DFT results

formula	case	functional	remark	QCC C_Q for Zn-67 [MHz]	quadrupolar asymmetry parameter η_Q
non-crystalline InGaZnO4 formed by cooling at 270 kelvin per picosecond	Zn atom (with a share of the trapped electrons; neighbours O at 2.02, 2.05 and 2.08 Å; nearest metal Ga at 2.53 Å; 1.82 Å from the defect) at an O vacancy (charge 0; the missing O was bonded to 1 In, 1 Ga and 2 Zn; nearest metals Ga at 1.5 Å, Zn at 1.8 Å, In at 2.3 Å, Zn at 2.6 Å and Ga at 3.4 Å)	DFT-r2SCAN	such values missed their lab check; a learned potential made the glass; the structure isn't a minimum in HSE06; includes a lasting rearrangement of the glass; the sign means little, as η is near 1	-11.8	0.96